AlSr2Zn2 (Immm) was studied in MACE-MPA-0 (machine-learned potential) (remark: without LO-TO splitting), where its top optical phonon equals 230 cm-1.
Cr2Mn (Cmcm) (-0.8% biaxial strain in the (010) plane) was studied in MEAM (force field) (remark: without LO-TO splitting), where its top optical phonon equals 250 cm-1.
Within r²SCAN, AsTaY (I4/mmm) ((001) in-plane biaxial strain of +2.25%, no out-of-plane cell relaxation) (remark: without LO-TO splitting) is found to have a top optical phonon of 204 cm-1.
Zn2HgSe2Te (Cm) (+0.75% shear strain between [100] and [010]) was studied in Stillinger-Weber (force field) (remark: without LO-TO splitting), where its top optical phonon equals 320 cm-1.
Within r²SCAN, Ga3GeMg6Si2 (C2) ((001) in-plane biaxial strain of -2.4%, no out-of-plane cell relaxation) (remark: without LO-TO splitting) is found to have a top optical phonon of 373 cm-1.
Within SevenNet-0 (machine-learned potential), Br5FPtTl2 (I4mm) (remark: without LO-TO splitting) is found to have a top optical phonon of 461 cm-1.
Within PET-OMat-S (machine-learned potential), ordered PbCdS1.5Te0.5 (R3m) (remark: without LO-TO splitting) is found to have a top optical phonon of 259 cm-1.
Within GGA-PBEsol, ordered ZnS0.75Se0.25 (Cm) (remark: without LO-TO splitting) is found to have a top optical phonon of 323 cm-1.
Al5Mo (Amm2) was studied in PET-OMAD-S (machine-learned potential) (remark: without LO-TO splitting), where its top optical phonon equals 374 cm-1.
Within GGA-PBEsol, TiZn5 (Cmmm) (constrained to the HfZn5 lattice) (remark: without LO-TO splitting) is found to have a top optical phonon of 242 cm-1.
Within GGA-PBEsol, LiNSeSr2 (P4/mmm) (remark: without LO-TO splitting) is found to have a top optical phonon of 521 cm-1.
ordered Hg0.2Zn0.8S0.2Se0.8 (R3m) ((10-10) plane strained biaxially by +1%) was studied in Stillinger-Weber (force field) (remark: without LO-TO splitting), where its top optical phonon equals 428 cm-1.